- Rb₂Ra₂S₂O in Cm: PBEsol bulk elastic modulus 16 GPa
- In₄AlSbP₄ in Imm2: PBEsol bulk elastic modulus 64 GPa